{"compound": "interstitial H near the interface of nitrided SiO2 on 4H-SiC(11-20)", "system": "2.1 Å into the amorphous SiO2 from interface 1, bonded to 1 N at charge +1, bonded to 1 Si at charge -1", "method": "hybrid DFT (HSE06)", "remark": "one site in one model; its depth differs with its charge; this method missed its lab check", "Et − Ev (+1/-1), 4H-SiC [eV]": 2.70, "+1/-1 transition level below the CBM of 4H-SiC [eV]": 0.44, "ε(+1/-1) − E_VBM, a-SiO2 [eV]": 5.24, "Ec − E(+1/-1), amorphous SiO2 [eV]": 2.23}